When B1 Ge1 Na1 O4 (#161) is calculated with r2SCAN+rVV10, the net magnetization is 0.00 μB per atom.